[DFT-r2SCAN] rhombohedral hafnium gallium carbide (Hf5Ga2C3) (R-3m): density = 11.45 g cm⁻³, signed distance to the hull of all other phases (positive above) = 9 meV per atom, cohesive energy per atom = 6.94 eV/atom, density of states at the Fermi level = 0.23 per eV per atom
[DFT-r2SCAN] brownmillerite Sr2In2O5 (Ima2): density = 5.73 g cm⁻³, signed distance to the hull of all other phases (positive above) = 46 meV per atom, cohesive energy per atom = 4.87 eV/atom
[DFT-r2SCAN] tetragonal erbium manganese silicide (ErMn2Si2) (I4/mmm): density = 7.13 g cm⁻³, signed distance to the hull of all other phases (positive above) = -55 meV per atom, density of states at the Fermi level = 0.37 per eV per atom
[DFT-r2SCAN] cubic intermetallic Sc11Os4 (Fm-3m): density = 7.04 g cm⁻³, signed distance to the hull of all other phases (positive above) = -36 meV per atom, cohesive energy per atom = 5.51 eV/atom, density of states at the Fermi level = 0.47 per eV per atom
[DFT-r2SCAN] tetragonal intermetallic Zr3Ir (I-42m): density = 9.30 g cm⁻³, signed distance to the hull of all other phases (positive above) = 1 meV per atom, cohesive energy per atom = 6.62 eV/atom, density of states at the Fermi level = 1.00 per eV per atom
[r²SCAN+rVV10] monoclinic HfSi2O6 (C2/c): density = 4.87 g cm⁻³, signed distance to the hull of all other phases (positive above) = 64 meV per atom, cohesive energy per atom = 7.01 eV/atom
[r²SCAN+rVV10] monoclinic Na2GeSe3 (P2_1/c): density = 3.80 g cm⁻³, signed distance to the hull of all other phases (positive above) = -7 meV per atom, cohesive energy per atom = 3.30 eV/atom [observed: Na2GeSe3 (monoclinic, second modification): density = 3.72 g/cm³ (X-ray density)]
[r²SCAN+rVV10] trigonal strontium niobium oxide (Sr5Nb4O15) (P-3c1): density = 5.51 g cm⁻³, signed distance to the hull of all other phases (positive above) = -28 meV per atom, cohesive energy per atom = 6.59 eV/atom [observed: Sr5Nb4O15 (phase not stated): density = 5.49 g/cm³ (from XRD lattice parameters)]
[DFT-r2SCAN] orthorhombic magnesium zinc nitride (Mg5ZnN4) (Pmmn): density = 3.32 g cm⁻³, signed distance to the hull of all other phases (positive above) = 98 meV per atom, cohesive energy per atom = 3.62 eV/atom
[DFT-r2SCAN] tetragonal iron tantalum oxide (FeTaO4) (I4_1md): density = 7.51 g cm⁻³, signed distance to the hull of all other phases (positive above) = 16 meV per atom, cohesive energy per atom = 6.49 eV/atom
[r²SCAN+U] Ba8InCr7F40 (P1): density = 4.91 g cm⁻³, signed distance to the hull of all other phases (positive above) = 7 meV per atom
[DFT-r2SCAN] cubic intermetallic V6NiRh (Pm-3): density = 7.50 g cm⁻³, signed distance to the hull of all other phases (positive above) = 8 meV per atom, cohesive energy per atom = 5.03 eV/atom, density of states at the Fermi level = 0.93 per eV per atom